Computed values

1. ScAl2B3N6 (Cm), neutral B interstitial, 36-atom cell, from the pure elements: r2SCAN+D3(BJ)-ATM (remark: doubtful: a reported test of magnetic order or of stability may not show what is said of it) defect formation energy 0.7 eV